Calculated properties

Compound & Space group & System & Functional & Remark & Result \\
\hline
HfPt7 & I4/mmm & (100) surface, 9.9 Å film & HSE06 & - & calculated band-gap energy 0.0 eV \\
TaRhNiZn & I-4m2, #119 & - & PET-OMat-S (machine-learned potential) & without LO-TO splitting & highest optical phonon frequency at Γ 212 cm-1 \\